First-principles data

We ran r2SCAN meta-GGA on Zr2WSi2 (space group P4/mbm) and found that its mean imaginary dielectric constant ε₂ due to interband transitions at wavelengths of 800 to 2500 nm is 37.

When Sc4HfNi5 (space group P4/mmm) is calculated with r2SCAN meta-GGA, the mean imaginary dielectric constant ε₂ due to interband transitions at wavelengths of 800 to 2500 nm is 13.

When CuNiBa₂As₂ (space group P-6m2) is calculated with r2SCAN meta-GGA, the mean imaginary dielectric constant ε₂ due to interband transitions at wavelengths of 800 to 2500 nm is 12.

When AuRhSnS3 (space group Cmcm) is calculated with r2SCAN meta-GGA, the mean imaginary dielectric constant ε₂ due to interband transitions at wavelengths of 800 to 2500 nm is 12.

We ran r2SCAN meta-GGA on ZnAg₂ (space group I4/mmm) and found that its mean imaginary dielectric constant ε₂ due to interband transitions at wavelengths of 800 to 2500 nm is 12.

When Bi₄InMg₅ (space group C2/m) is calculated with r2SCAN+rVV10, the mean imaginary dielectric constant ε₂ due to interband transitions at wavelengths of 800 to 2500 nm is 7.8.

When Pt₂TaSc (space group Amm2) is calculated with r2SCAN meta-GGA, the mean imaginary dielectric constant ε₂ due to interband transitions at wavelengths of 800 to 2500 nm is 36.

When murchisite (Cr₅S₆) (space group P-31c) is calculated with r2SCAN meta-GGA, the mean imaginary dielectric constant ε₂ due to interband transitions at wavelengths of 800 to 2500 nm is 14.

When PbCuDy (space group P6₃mc) is calculated with r2SCAN meta-GGA, the mean imaginary dielectric constant ε₂ due to interband transitions at wavelengths of 800 to 2500 nm is 13.

We ran r2SCAN meta-GGA on Ru and found that its mean imaginary dielectric constant ε₂ due to interband transitions at wavelengths of 800 to 2500 nm is 32.

We ran r2SCAN meta-GGA on ZnAuPt₂ (space group P4/mmm) and found that its mean imaginary dielectric constant ε₂ due to interband transitions at wavelengths of 800 to 2500 nm is 19.

When Mo₅W₂Ta (space group I4/mmm) is calculated with r2SCAN meta-GGA, the mean imaginary dielectric constant ε₂ due to interband transitions at wavelengths of 800 to 2500 nm is 27.

When Cu₂Ir₂Ca₃Si₄ (space group Immm) is calculated with r2SCAN meta-GGA, the mean imaginary dielectric constant ε₂ due to interband transitions at wavelengths of 800 to 2500 nm is 26.

We ran r2SCAN+rVV10 on GaY₄PTe₂ (space group P2/m) and found that its mean imaginary dielectric constant ε₂ due to interband transitions at wavelengths of 800 to 2500 nm is 18.

We ran r2SCAN meta-GGA on BeZr₂P (space group P2₁/m) and found that its mean imaginary dielectric constant ε₂ due to interband transitions at wavelengths of 800 to 2500 nm is 21.

We ran r2SCAN meta-GGA on Pt₇Rh₂La₃ (space group R-3m) and found that its mean imaginary dielectric constant ε₂ due to interband transitions at wavelengths of 800 to 2500 nm is 44.

We ran r2SCAN meta-GGA on PdRu₂La₆ (space group C2/m) and found that its mean imaginary dielectric constant ε₂ due to interband transitions at wavelengths of 800 to 2500 nm is 27.

We ran r2SCAN meta-GGA on Sr2PdCu3Sb4 (space group P-4m2) and found that its mean imaginary dielectric constant ε₂ due to interband transitions at wavelengths of 800 to 2500 nm is 29.

We ran r2SCAN meta-GGA on Mg2GaGe (space group P21/m) and found that its mean imaginary dielectric constant ε₂ due to interband transitions at wavelengths of 800 to 2500 nm is 7.9.

We ran r2SCAN meta-GGA on Nb₅Se₄ (space group I4/m) and found that its mean imaginary dielectric constant ε₂ due to interband transitions at wavelengths of 800 to 2500 nm is 38.

When Pt₂Pd₆Mg (space group P4₂/mnm) is calculated with r2SCAN meta-GGA, the mean imaginary dielectric constant ε₂ due to interband transitions at wavelengths of 800 to 2500 nm is 53.

We ran r2SCAN meta-GGA on TiV4Fe5 (space group P4/mmm) and found that its mean imaginary dielectric constant ε₂ due to interband transitions at wavelengths of 800 to 2500 nm is 29.

We ran r2SCAN meta-GGA on CuPd₄Fe₃ (space group P4/mmm) and found that its mean imaginary dielectric constant ε₂ due to interband transitions at wavelengths of 800 to 2500 nm is 28.

We ran r2SCAN meta-GGA on Au₆Mg (space group P4/mmm) and found that its mean imaginary dielectric constant ε₂ due to interband transitions at wavelengths of 800 to 2500 nm is 28.

We ran r2SCAN meta-GGA on RuIr5Ga4 (space group P4/mmm) and found that its mean imaginary dielectric constant ε₂ due to interband transitions at wavelengths of 800 to 2500 nm is 54.

When Ni₂YLa₂B₂N₃ (space group I4/mmm) is calculated with r2SCAN meta-GGA, the mean imaginary dielectric constant ε₂ due to interband transitions at wavelengths of 800 to 2500 nm is 9.7.

We ran r2SCAN meta-GGA on TaV2Mn3 (space group P4/mmm) and found that its mean imaginary dielectric constant ε₂ due to interband transitions at wavelengths of 800 to 2500 nm is 44.

When Zn₂Hf (space group P-62m) is calculated with r2SCAN meta-GGA, the mean imaginary dielectric constant ε₂ due to interband transitions at wavelengths of 800 to 2500 nm is 42.

When AuPd₇Sb₂ (space group I4/mmm) is calculated with r2SCAN meta-GGA, the mean imaginary dielectric constant ε₂ due to interband transitions at wavelengths of 800 to 2500 nm is 32.

When Al₄Ga₂NiY (space group P4/mmm) is calculated with r2SCAN meta-GGA, the mean imaginary dielectric constant ε₂ due to interband transitions at wavelengths of 800 to 2500 nm is 33.

When PdSc₃Si₃ (space group C2/m) is calculated with r2SCAN meta-GGA, the mean imaginary dielectric constant ε₂ due to interband transitions at wavelengths of 800 to 2500 nm is 31.

When Cu₂Pd₈Te (space group C2/m) is calculated with r2SCAN meta-GGA, the mean imaginary dielectric constant ε₂ due to interband transitions at wavelengths of 800 to 2500 nm is 51.